{"compound": "Ca3HfSn2N6", "space_group": "C2/m", "method": "LDA", "remark": "doubtful: it includes the strain energy of another functional's geometry", "energy of mixing from CaHfN2 and CaSnN2 in the R-3m structure [meV/atom]": 59.63}